## MgCd3Zn2Se6 (P3m1)
HSE06 results
calculated VBM–CBM gap: 1.9 eV

## NbTa2Ti3C6 (#164)
HSE12+SOC results
calculated VBM–CBM gap: 0.0 eV

## Cu4TiTe4 (I-42m), +1.5% uniaxial strain along [110]
HSE06 results
calculated VBM–CBM gap: 1.6 eV

## Ta4P4TeSe3 (#5)
PBEsol results
remark: doubtful: it relaxed to a cell whose proportions differ from the given one's by over 8%
calculated VBM–CBM gap: 0.0 eV

## Ruddlesden-Popper dibarium stannate, -0.8% isotropic strain within the (001) plane
rev-vdW-DF2 results
calculated VBM–CBM gap: 2.7 eV

## TbNaO2 (#141)
HSE06 results
calculated VBM–CBM gap: 4.6 eV

## Mo5Ti (#10)
HSE06 results
calculated VBM–CBM gap: 0.0 eV

## Si3C2Ge (#119), +3% isotropic strain within the (100) plane
r²SCAN results
calculated VBM–CBM gap: 0.0 eV

## InNbZr2 (#123)
WC results
calculated VBM–CBM gap: 0.0 eV

## GeSiC2 (R3m), +1% uniaxial strain along [0001], other dimensions held
B3LYP results
calculated VBM–CBM gap: 1.8 eV

## SnCo3CaGe (#187)
HSE06 results
calculated VBM–CBM gap: 0.0 eV

## 6H-carborundum, at 7.5 gigapascals
optB88-vdW results
calculated VBM–CBM gap: 2.2 eV
measured: SiC (6H, P63mc) at ambient pressure: band gap = 3.02 eV (indirect)